ordered Ge₀.₅Si₀.₅O₂ [#31], (100) facet, 5.6 Å thin film / DFT (PBEsol) / ⟨dNN⟩ 1.716 Å / height difference between the highest and lowest nuclei in the film 5.903 Å / shortest interatomic distance 1.671 Å
Hf₂TiSe₃Te₃ [#8], freestanding sheet, 1 layer thick / PBE+D3(BJ) / ⟨dNN⟩ 2.681 Å / thickness d from the bottommost to the topmost atom 3.573 Å / cell length a 3.704 Å / unit cell dimension b 19.61 Å
AgCu [#166], (112̄0) facet, 9.6 Å thin film / DFT (r2SCAN) / ⟨dNN⟩ 2.605 Å / height difference between the highest and lowest nuclei in the film 8.409 Å / shortest interatomic distance 2.492 Å
MgCuZnO₃ [#156], (112̄0) facet, 6.4 Å thin film / DFT (PBEsol) / ⟨dNN⟩ 1.877 Å / height difference between the highest and lowest nuclei in the film 4.950 Å / shortest interatomic distance 1.813 Å
1T-tin(IV) selenide [#164], freestanding sheet, 3L / PBE+D3(BJ) / ⟨dNN⟩ 2.730 Å / thickness d from the bottommost to the topmost atom 15.24 Å / mean layer spacing 6.024 Å
MoSeTe [#156], freestanding sheet, 4L / PBE+D3(BJ) / ⟨dNN⟩ 2.594 Å / thickness d from the bottommost to the topmost atom 23.15 Å / mean layer spacing 6.524 Å
ordered Ga₀.₅Al₀.₅Sb [#160], (112̄0) facet, 4.4 Å thin film / DFT (PBE) / ⟨dNN⟩ 2.639 Å / height difference between the highest and lowest nuclei in the film 2.784 Å / shortest interatomic distance 2.636 Å
γ-TiCu, (100) facet, 9.4 Å thin film / DFT (PBE) / ⟨dNN⟩ 2.573 Å / height difference between the highest and lowest nuclei in the film 7.688 Å / shortest interatomic distance 2.536 Å
CoCu2 [Fm-3m], (111) surface, 9.6 Å film / DFT (PBE) (remark: doubtful: the cells may differ in a second way, such as a distortion that only some of them made, so their differences needn't come from the stated change) / ⟨dNN⟩ 2.379 Å / height difference between the highest and lowest nuclei in the film 6.518 Å / shortest interatomic distance 2.360 Å
TiTaGeSi₃ [#5], (100) facet, 4.2 Å thin film / DFT (PBEsol) / ⟨dNN⟩ 2.556 Å / height difference between the highest and lowest nuclei in the film 2.981 Å / shortest interatomic distance 2.528 Å
ordered SnS₀.₅Se₀.₅ [#26], freestanding sheet, 2L / rev-vdW-DF2 / ⟨dNN⟩ 2.678 Å / thickness d from the bottommost to the topmost atom 8.631 Å / mean layer spacing 5.711 Å
titanium aluminide (TiAl) [#187], (112̄0) facet, 8.6 Å thin film / DFT (PBE) / ⟨dNN⟩ 2.738 Å / height difference between the highest and lowest nuclei in the film 7.074 Å / shortest interatomic distance 2.706 Å
PdAuSn₈ [#21], (100) facet, 6.6 Å thin film / DFT (PBE) / ⟨dNN⟩ 2.798 Å / height difference between the highest and lowest nuclei in the film 4.418 Å / shortest interatomic distance 2.722 Å
CrB-type CaSi [Cmcm], (100) surface, 6.7 Å film / DFT (PBEsol) / ⟨dNN⟩ 2.713 Å / height difference between the highest and lowest nuclei in the film 4.363 Å / shortest interatomic distance 2.365 Å
bismuth(III) telluride (Bi₂Te₃) [#166], freestanding sheet, 1 layer thick / PBE+D3(BJ) / ⟨dNN⟩ 3.089 Å / thickness d from the bottommost to the topmost atom 7.577 Å / cell length a 4.339 Å
thortveitite-type magnesium pyroarsenate, (110) facet, 10.2 Å thin film / DFT (r2SCAN) / ⟨dNN⟩ 1.749 Å / height difference between the highest and lowest nuclei in the film 9.465 Å / shortest interatomic distance 1.675 Å